Within PBEsol ΔSCF on r²SCAN+rVV10 geometries, a surface Cu atom (bonded to 9 Cu, and to C and Cr of the adsorbate; level with the adsorbate-free surface's top heavy atom; one of 2 alike) beside reacted Cr(CO)6 (split into C5CrO5 (on Cu) and CO (on Cu)) on pristine Cu(111) (adsorption density 1.14 nm⁻²) (remark: its lab check passed, but had no case like this; other products may be lower) is found to have a Cu 2p3/2 core-electron binding energy (CEBE) from EF on a scale anchored to one measured line of 932.77 eV and a Cu 2p3/2 BE shift from the substrate signal of -0.04 eV.